Simulation summary

D023 HfAl3 by r²SCAN => resistivity times mean free path along worst axis 28.9 ×10⁻¹⁶ Ω m²
Ca8AlSn2 [Immm] by r²SCAN => energy of formation -0.39 eV per atom
BiMgO3 [R3] by r²SCAN => mean Bader charge (Bi) 2.23 e, mean Bader charge (Mg) 1.76 e, mean Bader charge (O) -1.33 e
KAmSe2 [R-3m] by r²SCAN+rVV10 => field gradient Vzz (K) -1.16 ×10²¹ V/m², field gradient's asymmetry (K) 0.00, quadrupole coupling size (K) 1.69 MHz, highest NQR line (K) 0.847 MHz, field gradient Vzz (Se) 2.18 ×10²¹ V/m², field gradient's asymmetry (Se) 0.00
C14H18CdO12S2 [P-1] by r²SCAN+rVV10 => electrons per atom (filled shells, Cd 4d) 10, band centre from the valence band top (filled shells, Cd 4d) -6.60 eV, electrons per atom (filled shells, H 1s) 0.5, band centre from the valence band top (filled shells, H 1s) -6.61 eV, electrons per atom (filled shells, C 2p) 2.6, band centre from the valence band top (filled shells, C 2p) -4.83 eV
CsK2PtO2 [Pnnm] by r²SCAN+rVV10 => magnetisation 0.082 T
SrPt2Bi4 [P42/mnm] by r²SCAN+rVV10 => plasma frequency 3.32 eV, rms Fermi velocity 4.95 ×10⁵ m/s, resistivity times mean free path 23.9 ×10⁻¹⁶ Ω m², lowest plasma frequency 2.96 eV, highest plasma frequency 3.95 eV, resistivity times mean free path along best axis 17.9 ×10⁻¹⁶ Ω m²
LiAgPdBr6 [P-31c] by HSE06 => theoretical least direct gap 1.33 eV, theoretical band gap with spin-orbit coupling 1.11 eV